[harmonic transition-state theory on optB88-vdW//rev-vdW-DF2] reaction Al(N(CH3)2)3* → Al(N(CH3)2)2* + N(CH3)2* on Al/Ni-terminated NiAl(110) precovered with 2.4 dmap per nm², 1.64 nm² cell, dmap: 1-dimethylamino-2-propoxide (remark: the same calculation in rev-vdW-DF2 missed its lab check on clean surfaces' barriers; the layer has a lower arrangement that the search missed; the surface itself rearranges; the layer rearranges into a higher form than its reference, and a lower one may exist; any barrier to entering the layer is left out; may be too fast, as any rise to the separated fragments isn't counted): log10(reaction probability per collision from the gas) at 300 °C, site blocking by the layer ignored = -4.8